DFT results

r2SCAN run on HfRhCu2 [I4/mmm] finished: density of states at the Fermi level with spin-orbit coupling = 0.31 per eV per atom, E_coh (SOC) = 5.25 eV/atom
r2SCAN run on Ba2CaAg6 [P6/mmm] finished: shortest Ag–Ag distance = 2.74 Å, nearest-neighbour Ca–Ag distance = 3.44 Å, nearest-neighbour Ba–Ag distance = 3.48 Å
r2SCAN+rVV10 run on Tl3SeI [P63/mmc] finished: electron DOS effective mass = 0.47 m_e, CB effective density of states at room temperature = 8e+18 per cm³, E_CB2 − E_CB1 = 0.92 eV, hole effective mass = 0.54 m_e, density of states effective mass of holes = 1.5 m_e, effective density of states for holes at room temperature = 4.4e+19 per cm³
r2SCAN run on Sc2NbZn6 [P6/mmm] finished: hyperbolic spectral bandwidth Δ(ħω) = 0.00 eV, mean imaginary dielectric constant ε₂ due to interband transitions at wavelengths of 800 to 2500 nm = 33